Calculated properties

TaW3S7Te in P3m1, [11-20] axis strained uniaxially by +3% | r2SCAN+D3(BJ) | near-Fermi-level density of states (DOS, window half-width ≈ 0.4 eV): 0.196 states/eV per atom | E_strained − E_unstrained: 10.41 meV per atom | uniaxial stress (+ tensile, − compressive): 5.672 GPa
NbMoSeTe3 in P-6m2, [1-100] axis strained uniaxially by -1.5% | rev-vdW-DF2 | near-Fermi-level density of states (DOS, window half-width ≈ 0.4 eV): 0.559 states/eV per atom | E_strained − E_unstrained: 1.765 meV per atom | uniaxial stress (+ tensile, − compressive): -1.377 GPa
PtPd3Fe4 in I4/mmm, ISPIN = 1 | PBEsol | near-Fermi-level density of states (DOS, window half-width ≈ 0.4 eV): 2.128 states/eV per atom | ΔE relative to the FM-initialized calculation: 674.1 meV per Fe atom
PdPt6Ni5 in Immm | r2SCAN | near-Fermi-level density of states (DOS, window half-width ≈ 0.4 eV): 1.050 states/eV per atom | spin polarization near E_F: -52.09 % | max. atomic spin moment m_s: 0.962 Bohr magnetons
TiAl2 in I41/amd | rMS-RPBEl | near-Fermi-level density of states (DOS, window half-width ≈ 0.4 eV): 0.435 states/eV per atom
NiGe4 in P3121, +1% biaxial strain parallel to (0001) | r2SCAN | near-Fermi-level density of states (DOS, window half-width ≈ 0.4 eV): 0.362 states/eV per atom | E_strained − E_unstrained: 1.676 meV per atom | mean in-plane stress (negative in compression): 1.813 GPa
Y8GaSb3Te4 in R-3m | GAM | near-Fermi-level density of states (DOS, window half-width ≈ 0.4 eV): 0.361 states/eV per atom
GdScCu4 in P21/m | PBEsol | near-Fermi-level density of states (DOS, window half-width ≈ 0.4 eV): 0.716 states/eV per atom | spin polarization near E_F: -5.57 % | highest Γ-point phonon frequency of the simulation cell: 240.3 cm⁻¹ | max. atomic spin moment m_s: 7.024 Bohr magnetons | E − E(Pmna ordering): -0.525 meV per atom
HfTaW2O8 in C2/m | LDA (remark: doubtful: the cells may be in different spin or electronic states, so their differences needn't come from the stated change) | near-Fermi-level density of states (DOS, window half-width ≈ 0.4 eV): 0.559 states/eV per atom
TiPdGe in Pnma, uniaxially strained by +1% along [001], zero transverse strain | r2SCAN (remark: doubtful: the average over energy may be far from the value at the Fermi level itself, and can even change the other way) | near-Fermi-level density of states (DOS, window half-width ≈ 0.4 eV): 0.429 states/eV per atom
Nb3Co4Ge4 in Immm | HSE06 | near-Fermi-level density of states (DOS, window half-width ≈ 0.4 eV): 0.368 states/eV per atom
Fe2Mo in P63/mmc, +1.5% biaxial strain parallel to (11-20) | vdW-DF2 (remark: doubtful) | near-Fermi-level density of states (DOS, window half-width ≈ 0.4 eV): 1.141 states/eV per atom | spin polarization near E_F: 12.48 % | max. atomic spin moment m_s: 1.274 Bohr magnetons